Crystal, Case, Theory, Remark, Result
reaction TaCl* → Ta* + Cl* on Si-terminated TaSi2(10-12) precovered with 15.7 Si per nm², lateral cell area: 1.53 nm², rev-vdW-DF2, "this method missed its lab check on clean surfaces' barriers; the surface itself rearranges; the layer rearranges into a lower form than its reference; an adsorbed state may be short-lived; the layer has a lower arrangement that the search missed; the layer rearranges into a higher form than its reference, and a lower one may exist; the layer is metastable; only an estimate, as no saddle converged", reverse activation barrier from the separately adsorbed products 0.11 eV
SiH3Cl* dissociating to SiH3* + Cl* on Co/Si-terminated CoSi(100) at 0.6 iPr-dad/nm², "1.56 nm² cell, iPr-dad: 1,4-diisopropyl-1,4-diazabutadiene", RPBE//rev-vdW-DF2, -, reverse activation barrier from the separately adsorbed products 0.59 eV; energy of the transition state relative to the gas-phase reactant -0.27 eV
the reaction Si2H6* → 2 SiH3* on Ni/Si-terminated NiSi(111) precovered with 1.7 CH2CHCH2 per nm², 1.16 nm² cell, r²SCAN+rVV10//rev-vdW-DF2, the same calculation in rev-vdW-DF2 missed its lab check on clean surfaces' barriers; the saddle has no imaginary mode on a rigid slab; the surface itself rearranges; an earlier saddle may be higher, reverse activation barrier from the separately adsorbed products 1.58 eV; energy of the transition state relative to the gas-phase reactant -0.46 eV
dissociation of adsorbed HCHO to adsorbed CH2 and O on Mo(110) with 2.3 preadsorbed acetylacetonate ligands per nm², "1.75 nm² cell, acac: acetylacetonate", optB88-vdW//rev-vdW-DF2, the same calculation in rev-vdW-DF2 missed its lab check on clean surfaces' barriers; the layer rearranges into a lower form than its reference; the layer has a lower arrangement that the search missed, reverse activation barrier from the separately adsorbed products 2.18 eV
*SiH4 → *SiH3 + *H on Ru(0001) predosed with fluorine to 11.8 atoms nm⁻², lateral cell area: 1.02 nm², RPBE//rev-vdW-DF2, "an adsorbed state may be short-lived; the barrier may be too high, as the path starts above the reactants' lowest state; the layer rearranges into a higher form than its reference, and a lower one may exist; a lower path, on which other bonds change too, may exist; the barrier may be too low, as DFT didn't follow the whole path", reverse activation barrier from the separately adsorbed products 1.38 eV
*HCOOH → *COOH + *H on Rh(211) predosed with chlorine to 5.6 atoms nm⁻², lateral cell area: 1.07 nm², RPBE//rev-vdW-DF2, "the layer rearranges into a higher form than its reference, and a lower one may exist; the barrier may be too high, as the path starts above the reactants' lowest state", reverse activation barrier from the separately adsorbed products 0.57 eV
HCl* dissociation to Cl* + H* on Si-terminated CoSi2(111) at a preadsorbed N density of 5.4 nm⁻², lateral cell area: 1.12 nm², r²SCAN+rVV10//rev-vdW-DF2, the same calculation in rev-vdW-DF2 missed its lab check on clean surfaces' barriers; the surface itself rearranges; the layer rearranges into a lower form than its reference; counts from the reactant's rearranged layer; may include a further rebuilding of the surface; the layer is metastable, reverse activation barrier from the separately adsorbed products 1.40 eV
"CH2CHCH2* → CH2CCH2* + H* step on Ni-terminated δ-Ni2Si(100), indexed with b < a < c, at an Cl precoverage of 1.9 nm⁻²", lateral cell area: 1.05 nm², optB88-vdW//rev-vdW-DF2, "the same calculation in rev-vdW-DF2 missed its lab check on clean surfaces' barriers; the layer rearranges into a higher form than its reference, and a lower one may exist", reverse activation barrier from the separately adsorbed products 0.27 eV
reaction cyclo[C(CHCH2)CHCHCHCH]* → cyclo[C(CCH2)CHCHCHCH]* + H* on Ru/Si-terminated CsCl-type RuSi(110) precovered with 14.4 Si per nm², lateral cell area: 0.97 nm², RPBE//rev-vdW-DF2, "the surface itself rearranges; the barrier may be too high, as the path starts above the reactants' lowest state; the layer rearranges into a higher form than its reference, and a lower one may exist", reverse activation barrier from the separately adsorbed products 1.33 eV
"NiCl2(ads) → NiCl(ads) + Cl(ads) on NiSi2(111) (Si termination, I precoverage 6.1 nm⁻²)", lateral cell area: 1.15 nm², RPBE//rev-vdW-DF2, an adsorbed state may be short-lived; further bonds break past the saddle, reverse activation barrier from the separately adsorbed products 0.41 eV